BiIn₂ (P6₃/mmc) / RPBE (remark: on (11−20)) / double layer's capacitance in RPBE: 17.5 μF/cm² / potential of zero charge in RPBE: -0.93 V
WZnMg₂O₆ (R3) / r2SCAN / net magnetic moment: 0.00 μB per atom
RuFeTb₂Si₂(001) surface (P4̄m2) / r2SCAN+rVV10 / surface energy: 0.98 J/m²
GaTiSi (Cmcm) / r2SCAN / bulk modulus: 126 GPa
CdMgO₂ (P3m1) / r2SCAN / bulk modulus: 111 GPa
Sr2Ge2Bi (Cmmm) / r2SCAN / shear modulus: 17 GPa / Young's modulus: 44 GPa
CdNaRbO₂ (I4̄m2) / r2SCAN+rVV10 / formation energy: -1.25 eV per atom
defect chalcopyrite zinc indium telluride, neutral point defect V_{Te} / r2SCAN+rVV10 / change of the net moment by a vacancy: 0.00 μB
SnCdCuAgSe₄ (I4̄) / r2SCAN+rVV10 / density: 5.78 g/cm³ / energy above competing phases: 24 meV/atom / cohesive energy: 3.26 eV/atom / states at Fermi level: 0.00 per eV per atom
Cs3GaSe3 (P21/c) / r2SCAN / formation energy: -1.30 eV per atom
triclinic bismuth tantalate / r2SCAN+rVV10 / electrons' distance to the next band at their edge: 0.30 eV / holes' least distance to the next band, among the states near their edge: 0.20 eV / hole mass in the lightest direction: 0.74 mₑ / hole mass in the heaviest direction: 11.36 mₑ / distance from the holes' edge to the other spin's: 0.00 eV / holes' distance to the next band at their edge: 0.48 eV
Ir₂NiTi (P4/mmm), neutral point defect V_{Ti}, in the titanium-rich limit / r2SCAN / formation energy: 4.94 eV